Cd7Se5Te2 (R-3m) was studied in HSE06, where its calculated band gap equals 0.00 eV.
Within HSE06, intermetallic NaPd2 (Fd-3m) is found to have a calculated band gap of 0.00 eV.